DFT results

crystal	symmetry	system	theory	remark	result
HfO2	Pca21	Al on Hf's site next to F on O's site, charge -1, spin 1/2, on the O site with 3 Hf at a mean 2.10 Å, about C1 symmetry, nucleus: F with 1 Al at 1.94 Å and 2 Hf at 2.40 to 2.47 Å, part of the defect, 2.47 Å from the atom with the most spin	HSE06	this charge is never the stable one; the electron may be partly the host's own; in a test radical the isotropic part was over 25% off the all-electron value	isotropic ¹⁹F hyperfine coupling a 248 MHz; axial ¹⁹F hyperfine coupling b (A∥ = a + 2b) 27.6 MHz
beta-Ga2O3	-	Be-F pair (BeGa–FO), charge +1, spin 1/2, on the Ga site with 4 O at a mean 1.84 Å and the O site with 3 Ga at a mean 1.91 Å, about C1 symmetry, nucleus: F with 1 Be at 1.71 Å, part of the defect, 2.63 Å from the atom with the most spin	r2SCAN on HSE06 geometries	in a test radical the isotropic part was over 25% off the all-electron value	isotropic ¹⁹F hyperfine coupling a 6.40 MHz; axial ¹⁹F hyperfine coupling b (A∥ = a + 2b) 18.0 MHz
HfZrO4	Pc	F on O's site next to Y on Hf's site, polar orthorhombic phase, Hf and Zr in alternate (001) planes, charge -1, spin 1/2, on the O site with 1 Hf and 2 Zr at a mean 2.11 Å, about C1 symmetry, nucleus: F with 2 Zr at 2.18 to 2.23 Å and 1 Y at 2.32 Å, part of the defect, 2.18 Å from the atom with the most spin	HSE06	this charge is never the stable one; in a test radical the isotropic part was over 25% off the all-electron value	isotropic ¹⁹F hyperfine coupling a -3.37 MHz; axial ¹⁹F hyperfine coupling b (A∥ = a + 2b) 7.57 MHz
A-La2O3	-	F-Ge pair (FO–GeLa), charge -1, spin 1/2, on the O site with 4 La at a mean 2.39 Å, about C1 symmetry, nucleus: F with 3 La at 2.45 to 2.50 Å and 2 O at 2.79 to 2.80 Å, part of the defect, 3.21 Å from the atom with the most spin	HSE06	this charge is never the stable one; in a test radical the isotropic part was over 25% off the all-electron value	isotropic ¹⁹F hyperfine coupling a 14.1 MHz; axial ¹⁹F hyperfine coupling b (A∥ = a + 2b) 3.85 MHz
α-Al2O3	-	C-F pair (CAl–FO), charge +3, spin 1/2, about C1 symmetry, nucleus: F with 2 Al at 1.86 to 1.87 Å, part of the defect, 2.78 Å from the atom with the most spin	HSE06	in a test radical the isotropic part was over 25% off the all-electron value	isotropic ¹⁹F hyperfine coupling a -4.68 MHz; axial ¹⁹F hyperfine coupling b (A∥ = a + 2b) 2.77 MHz
4H-SiC	P63mc	Ga-F pair (Ga_Si–F_i), 4H polytype, charge -1, spin 1/2, on the hexagonal site of Si, about C1 symmetry, nucleus: F with 2 Si at 1.79 to 1.97 Å and 1 Ga at 1.95 Å, part of the defect, 2.25 Å from the atom with the most spin	HSE06	this charge is never the stable one; in a test radical the isotropic part was over 25% off the all-electron value	isotropic ¹⁹F hyperfine coupling a 193 MHz; axial ¹⁹F hyperfine coupling b (A∥ = a + 2b) 109 MHz
cubic Y2O3	-	F-Ge pair (FO–GeY), charge -1, spin 1/2, on the Y site with 6 O at a mean 2.28 Å, about C1 symmetry, nucleus: F with 3 Y at 2.20 to 2.38 Å, part of the defect, 2.93 Å from the atom with the most spin	DD-PBE0 on HSE06 geometries	-	isotropic ¹⁹F hyperfine coupling a -28.7 MHz; axial ¹⁹F hyperfine coupling b (A∥ = a + 2b) -4.06 MHz; net spin on the atom (in its Voronoi cell) 0.004 electrons
zircon-type ZrSiO4	-	F-Y pair (FO–YZr), charge +1, spin 1/2, about C1 symmetry, nucleus: F with 1 Si at 1.66 Å, 1 Y at 2.34 Å and 1 Zr at 2.57 Å, part of the defect, 3.02 Å from the atom with the most spin	HSE06	in a test radical the isotropic part was over 25% off the all-electron value	isotropic ¹⁹F hyperfine coupling a -2.65 MHz; axial ¹⁹F hyperfine coupling b (A∥ = a + 2b) 4.13 MHz
wurtzite GaN	P63mc	F on N's site next to F on N's site, charge +1, spin 1/2, about C1 symmetry, nucleus: F with 2 Ga at 1.88 to 2.11 Å, part of the defect, 2.91 Å from the atom with the most spin	r2SCAN on HSE06 geometries	this charge is never the stable one; in a test radical the isotropic part was over 25% off the all-electron value	isotropic ¹⁹F hyperfine coupling a 81.1 MHz; axial ¹⁹F hyperfine coupling b (A∥ = a + 2b) 30.6 MHz